First-principles data

The (110) surface of Pd2 Sr1 Zr1 (space group P4/mmm, #123) (4.8 Å film) was studied in mBEEF (remark: doubtful: it includes the strain energy of another functional's geometry), where its surface formation energy equals 0.78 J/m2.
Within DFT-r2SCAN, the (001) surface of Ag4Al5 (space group P-1) (13.5 Å film) is found to have a surface formation energy of 0.76 J/m2.
The (0001) surface of D024 ZrPt3 (space group P63/mmc) (11.5 Å film) was studied in SG4 (remark: doubtful: it includes the strain energy of another functional's geometry), where its surface formation energy equals 2.22 J/m2.
The (10-10) surface of Al3 Co1 Sn2 Y3 (space group P-62m, #189) (6.2 Å film) was studied in DFT-r2SCAN, where its surface formation energy equals 1.10 J/m2.
The (001) surface of NbPtAu (space group Cmcm) (4.6 Å film) was studied in DFT-PBEsol, where its surface formation energy equals 1.88 J/m2.
Within DFT-PBEsol, the (100) surface of Cu1 Ir1 S2 (space group C2/m, #12) (11.7 Å film) is found to have a surface formation energy of 0.98 J/m2.
The (111) surface of PuRh3 (space group Pm-3m) (4.5 Å film) was studied in DFT-HSE06 (remark: doubtful: it includes the strain energy of another functional's geometry), where its surface formation energy equals 1.38 J/m2.
Within DFT-r2SCAN, the (010) surface of Co1 Te1 Y3 (space group P2_1/m, #11) (7.8 Å film) (remark: doubtful: it includes the strain energy of another functional's geometry) is found to have a surface formation energy of 1.02 J/m2.